Within HSE, Mo4Rh5Zn (P4/mmm) is found to have an average DOS within approximately ±0.2 eV of the Fermi level of 0.422 states/eV per atom.
Within GGA-PBEsol, a (0001) surface slab of Ir3Rh (around 11 Å in thickness) is found to have an average DOS within approximately ±0.2 eV of the Fermi level of 1.346 states/eV per atom.
The (100) surface of YRu2Ge2 (I4/mmm, No. 139) (8.4 Å thin film) was studied in r²SCAN, where its average DOS within approximately ±0.2 eV of the Fermi level equals 0.782 states/eV per atom.
The (110) surface of TiTaW2 (F-43m, No. 216) (9.0 Å thin film) was studied in AM05, where its average DOS within approximately ±0.2 eV of the Fermi level equals 1.195 states/eV per atom.
Hf2TiTe6 (R-3, No. 148) was studied in r2SCAN+D3(BJ)-ATM+SOC, where its average DOS within approximately ±0.2 eV of the Fermi level equals 0.358 states/eV per atom.
The (100) surface of LaIrGeN (P4/nmm, No. 129) (10.1 Å thin film) was studied in GGA-PBEsol, where its average DOS within approximately ±0.2 eV of the Fermi level equals 0.370 states/eV per atom.
The (001) surface of Zr2Ni7 (C2/m, No. 12) (11.9 Å thin film) was studied in DFT-LDA, where its average DOS within approximately ±0.2 eV of the Fermi level equals 1.103 states/eV per atom.
Within r2SCAN+rVV10, the (10-10) surface of Y2RhGa3 (P63/mmc, No. 194) (4.7 Å thin film) is found to have an average DOS within approximately ±0.2 eV of the Fermi level of 0.823 states/eV per atom.